Computed values

[r²SCAN] GaN2Ti7 (space group Fm-3m): absorption cross section per particle volume (C_abs/V) for a small sphere immersed in water, 400 to 700 nm = 13 μm²/μm³, absorption cross section per particle volume (C_abs/V) for a small sphere immersed in water, 700 to 1350 nm = 5.2 μm²/μm³
[r²SCAN] MgNiZn (space group Imma): absorption cross section per particle volume (C_abs/V) for a small sphere immersed in water, 400 to 700 nm = 15 μm²/μm³, absorption cross section per particle volume (C_abs/V) for a small sphere immersed in water, 700 to 1350 nm = 5.7 μm²/μm³
[r²SCAN] Au2Mg5 (space group Ibam): absorption cross section per particle volume (C_abs/V) for a small sphere immersed in water, 400 to 700 nm = 13 μm²/μm³, absorption cross section per particle volume (C_abs/V) for a small sphere immersed in water, 700 to 1350 nm = 3.2 μm²/μm³
[r²SCAN] Au6MgZn12 (space group R-3): absorption cross section per particle volume (C_abs/V) for a small sphere immersed in water, 400 to 700 nm = 9.8 μm²/μm³, absorption cross section per particle volume (C_abs/V) for a small sphere immersed in water, 700 to 1350 nm = 2.8 μm²/μm³